ZnAg2Au in I4/mmm, No. 139 was studied in PBEsol, where its C13 equals 114.8 GPa, its C33 equals 157.0 GPa, its C44 equals 40.66 GPa, its ħω_p (directional average) equals 8.476 eV, its ħω_p,ab equals 8.334 eV and its intraband plasma frequency ωp (E ∥ c) equals 8.755 eV.
Within WC, Zn2BeCaO4 in I-42m, No. 121 (remark: doubtful: it includes the strain energy of another functional's geometry) is found to have a formation energy per atom of -2.12 eV atom⁻¹.
IrTi2Mg in Fm-3m, No. 225 was studied in AM05+SOC, where its formation energy per atom equals -0.32 eV atom⁻¹.
CaHN in I4mm was studied in AFQMC, where its cohesive energy (E_coh) equals 3.834 eV atom⁻¹.
Ca2HFCl2 in P-4m2, No. 115 was studied in HSE06, where its volume equals 17.2 Å^3/atom.
As measured, CaCO3 (R-3c) has a formation enthalpy of -289.5 kcal/mol (calcite, 298 K). calcite (calcium carbonate) was studied in HSE06, where its formation energy per atom equals -2.38 eV atom⁻¹.
Sn3Se4Te2 in P-3m1 (+1.6% uniaxial strain along [11-20]) was studied in r2SCAN+D3(BJ), where its average lateral strain equals -0.523 %.
Within DD-r2SCANH, Li2CdSiSe2STe in Cm (+1.6% biaxial strain in the (001) plane) is found to have a theoretical energy band gap of 2.91 eV.